Simulation summary

Formula & Symmetry & Case & Method & Remark & Mean electron effective mass [m_e] & experimental value \\
\hline
GaTe (gallium monotelluride) & - & 2D sheet & DFT (LDA) & - & 0.27 & - \\
orthorhombic WMo3S8 & Imm2, #44 & - & vdW-DF-C09 & doubtful & 0.57 & - \\
trigonal Hf2ZrSSe5 & P3m1, #156 & - & vdW-DF-C09 & - & 0.51 & - \\
orthorhombic Ga4PAs3 & Amm2, #38 & +3% biaxial strain in the (001) plane & PBEsol+SOC & doubtful: the gap is so narrow that the bands may be inverted & 0.03 & GaP0.25As0.75 (alloy, F-43m): electron mass 0.15 m_e (5.7e+18 carriers per cm³, 300 K, n-type, reflectivity and Faraday rotation) \\